compound	space group	case	theory	remark	result
ordered W<sub>0.5</sub>Mo<sub>0.5</sub>Te<sub>2</sub>	Pmn2<sub>1</sub>, #31	-	optB88-vdW	doubtful: it includes the strain energy of another functional's geometry	formation energy -0.04 eV atom⁻¹
Cs<sub>2</sub>GeF<sub>6</sub> (110) surface	Fm-3m, #225	13.0 Å film	GGA-PBEsol	-	theoretical band gap 5.90 eV
ZrPtGe<sub>2</sub> (010) surface	Pmn2<sub>1</sub>, #31	18.6 Å film	GGA-PBE	-	mean density of states in a window of roughly ±0.2 eV centred on E<sub>F</sub> 0.434 states/eV per atom
HfWO<sub>4</sub>	P2<sub>1</sub>, #4	-	HSE06@PBE	-	theoretical largest gap near E<sub>F</sub> 3.586 eV; theoretical highest occupied to lowest unoccupied eigenvalue gap 0.456 eV
ordered Hf<sub>0.25</sub>Zr<sub>0.25</sub>Ti<sub>0.5</sub>O<sub>2</sub>	Pm, #6	Hf<sub>Ti</sub><sup>0</sup> (site 2 of 2), 24-atom cell, from the pure elements	MACE-MPA-0 (machine-learned potential)	-	E<sub>f</sub> -1.74 eV
C15b MgCu<sub>4</sub>Sn	-	V<sub>Sn</sub><sup>0</sup>, 24-atom cell	GGA-PBEsol	-	mean density of states in a window of roughly ±0.4 eV centred on E<sub>F</sub> 0.327 states/eV per atom
ordered Al<sub>0.25</sub>Ga<sub>0.75</sub>F<sub>3</sub>	Im-3m, #229	-	GGA-PBEsol	doubtful: the cell and its end members may not have kept one structure	mixing energy relative to AlF<sub>3</sub> and GaF<sub>3</sub> in the Pm-3m structure 8.187 meV atom⁻¹
InGaS2Te	Imm2	(010) surface, 7.5 Å film	r2SCAN meta-GGA	-	CBM depth below vacuum 3.10 eV
ordered Ge<sub>0.5</sub>Si<sub>0.5</sub>O<sub>2</sub> (100) surface	Cmmm, #65	9.1 Å film	SCAN	-	ionization potential 8.19 eV
LuAl<sub>3</sub> (0001) surface	P6<sub>3</sub>/mmc, #194	6.9 Å film	PET-MAD-S 1.6 (machine-learned potential)	-	specific surface energy 1.29 J/m²
tetradymite-type Sb<sub>2</sub>SeTe<sub>2</sub>	-	sheet, 2 layers	HSEsol	-	ionization potential 5.03 eV
TaMoN<sub>2</sub>	P-3m1, #164	-	DFT-LDA	-	mean density of states in a window of roughly ±0.2 eV centred on E<sub>F</sub> 0.384 states/eV per atom; average electron speed at the Fermi level 6.291 10⁵ m/s